Tl3Cs2I2Br3 (C2/m) was studied in PET-MAD-S 1.6+D3(BJ) (machine-learned potential), where its formation energy equals -1.44 eV atom⁻¹.
Within DFT-PBEsol, a (101)-oriented surface of Pd5Pt4Ge4 (I4/m) (3.7 Å thick film) is found to have a density of states within about 0.2 eV of the Fermi energy of 0.591 states/eV per atom.
Within LAK, a neutral K-site vacancy (V_K) in NaKRbSb (F-43m) (supercell size: 32 atoms) is found to have a theoretical largest energy gap near the Fermi level of 1.354 eV and a theoretical HOMO-LUMO gap of 0.000 eV.
A (100)-oriented surface of In2ZnRh2 (P4/mbm) (9.8 Å thick film) was studied in DFT-PBEsol, where its density of states within about 0.2 eV of the Fermi energy equals 0.573 states/eV per atom.
Within N12, a neutral Sc-on-Bi antisite (Sc_Bi) (3-fold site) in Bi4Sc2Ba3 (C2/m) (27-site supercell, all Δμ = 0 relative to the elemental phases) (remark: doubtful: it includes the strain energy of another functional's geometry) is found to have a defect formation enthalpy ΔHf of 3.48 eV.
Within DFT-HSE06, a neutral Ge-site vacancy (V_Ge) in Ca2GeP2 (Cmc21) (supercell size: 30 atoms) (remark: doubtful: the run may have ended in a false, metastable or unconverged electronic or spin state) is found to have a theoretical largest energy gap near the Fermi level of 0.473 eV and a theoretical HOMO-LUMO gap of 0.000 eV.
A (110)-oriented surface of CuRh5 (C2/m) (10.2 Å thick film) was studied in DFT-PBEsol, where its surface energy equals 2.81 J/m2.
Within r2SCAN+SOC, a neutral Zr-site vacancy (V_Zr) (site 2 of 5) in Al3Zr12Hf (P4/mmm) (32-site supercell, all Δμ = 0 relative to the elemental phases) is found to have a defect formation enthalpy ΔHf of 1.99 eV.
Within PET-OMAD-S (machine-learned potential), GaInHf6N (P3m1) is found to have a GH of 51.37 GPa, a VRH Young's modulus of 134.9 GPa, a frequency of the highest optical mode at Γ in the computed cell of 517.1 cm-1, an alloy formation enthalpy from the P-3m1 parent compounds Hf6In2N and Hf6Ga2N of 8.187 meV/atom, a Poisson's ratio νH in the Hill approximation of 0.313 and a vL (polycrystal) of 3.850 km s⁻¹.
The (110) surface of SrCuGe (I41md) (7.6 Å film) was studied in HSEsol (remark: doubtful: it includes the strain energy of another functional's geometry), where its surface energy equals 0.90 J/m2.
Within PET-OMat-S (machine-learned potential), In7Pd2Ca (I4/mmm) (remark: without LO-TO splitting) is found to have a highest phonon wavenumber at q = 0 (without LO–TO splitting) of 187 cm-1.
A (100)-oriented surface of europium dicarbide (I4/mmm) (7.6 Å thick film) was studied in MACE-MPA-0 (machine-learned potential), where its surface energy equals 1.17 J/m2.
Within rev-vdW-DF2, Y replacing La (Y_La) in Ag3Pt2La (P6/mmm) (1-in-6 replacement) is found to have a density of states within about 0.4 eV of the Fermi energy of 0.353 states/eV per atom.
Pb2Ta2Se3S (Cm) was studied in MACE-MPA-0 (machine-learned potential), where its volume equals 24.3 Å³ per atom.
Pd6Pt2AsP (Cm) was studied in DFT-r2SCAN, where its formation energy equals -0.34 eV atom⁻¹.
Within DFT-HSE06, vanadium oxydifluoride (P1) is found to have a theoretical largest energy gap near the Fermi level of 2.858 eV, a theoretical HOMO-LUMO gap of 2.858 eV and a highest spin moment of any atom of 1.567 Bohr magnetons.